Calculated properties

* As2Se3 [C2/m]: r2SCAN+D3(BJ) (remark: without LO-TO splitting) top optical phonon 252 cm⁻¹